DFT results

- hexagonal Ni5Ta (space group P-62m, #189), using the VNi5 cell parameters: HSE lowest zone-center optical phonon frequency (negative if imaginary) 147.5 cm^-1
- orthorhombic BeHg3S2Se2 (space group Fmm2, #42), +1% (001) biaxial strain: HSE a 8.225 Å, unit cell dimension b 8.320 Å, lattice constant c 11.29 Å, volumetric mass density 7.160 g/cm³, ⟨d_NN⟩ 2.327 Å, smallest first-neighbour distance of beryllium 2.107 Å
- wurtzite CdSe (space group P63mc), +2% biaxial strain in the (10-10) plane, other dimensions held: GGA-PBEsol E_strain 7.740 meV atom⁻¹, average in-plane stress (tensile positive) 2.114 GPa
- tetragonal Ag4BaPd2 (space group I4/mmm, #139): GGA-PBEsol ρ(300 K) 17.0 micro-ohm cm